According to r2SCAN+rVV10, Fm-3m TiN(100) on F-43m TiPtSn(110) (remark: this method failed a lab check: work of separation) has an ideal work of separation of 1.79 J m⁻². At the r2SCAN+rVV10 level, iron(II,III) oxide (100) on thorium tetrachloride (001) shows a shortest nearest-neighbor distance across the interface of 2.25 Å and an interface dipole of -0.394 eV. According to r2SCAN+rVV10 with HSE06 band edges, P63/mmc Ti(0001) on P-3m1 SrZn2As2(10-11) (remark: this method failed a lab check: a barrier's change between two metals on one substrate) has an n-type Schottky barrier of 0.244 eV and a p-type Schottky barrier of 0.844 eV. At the r2SCAN+rVV10 level, TiAlN2(001) [rock salt (100)] on body-centered cubic tungsten(100) shows an ideal work of separation of 4.13 J m⁻², a shortest nearest-neighbor distance across the interface of 2.33 Å and a ΔΦ (film relative to the substrate) of -2.71 eV. At the r2SCAN+rVV10 with HSE06 band edges level, zinc oxide (11-20) on top of tin monoxide (001) shows a barrier height for holes going from the film to the substrate of -1.64 eV and a barrier height for electrons going from the substrate to the film of 0.639 eV. According to r2SCAN+rVV10 with HSE06 band edges, lanthanum disilicate (001) on top of trigonal lanthanum oxide (0001) has a barrier height for holes going from the film to the substrate of -0.799 eV and a barrier height for electrons going from the substrate to the film of 0.875 eV. According to r2SCAN+rVV10 with HSE06 band edges, molybdenum trioxide (100) on top of tin monoxide (001) has a barrier height for holes going from the film to the substrate of -2.58 eV and a barrier height for electrons going from the substrate to the film of 0.385 eV. According to HSE06 + SOC, the In0.1875Ga0.8125P0.6875Sb0.3125–GaP1−xSbx (x = 0.4375) heterointerface grown on InP(001) has a barrier height for electrons going from the first layer to the second layer of 0.105 eV, a barrier height for holes going from the first layer to the second layer of -0.0321 eV, a theoretical energy gap of the first layer of 0.967 eV and a theoretical energy gap of the second layer of 1.04 eV. At the r2SCAN with HSE06 band edges level, BiGa on amorphous Al2O3 (remark: a learned potential made the glass; doubtful) shows a p-type Schottky barrier of 4.21 eV. According to r2SCAN+rVV10, I41/amd Zr9S2(001) on Im-3m W(100) has an ideal work of separation of 5.33 J m⁻², a shortest nearest-neighbor distance across the interface of 2.71 Å and a ΔΦ (film relative to the substrate) of -0.808 eV. According to r2SCAN+rVV10 with HSE06 band edges, vanadium(111) on top of tin disulfide (0001) (remark: this method failed a lab check: a barrier's change between two metals on one substrate) has an n-type Schottky barrier of 0.550 eV and a p-type Schottky barrier of 1.73 eV. At the r2SCAN+rVV10 level, monolayer MoSSe (Se side down) on IrTe2 shows an unrelaxed work of separation W_sep of 0.335 J m⁻², an interlayer distance of 3.39 Å, a work function Φ of the contact of 5.10 eV and a vacuum-level shift ΔE_vac upon sheet adsorption of 0.436 eV.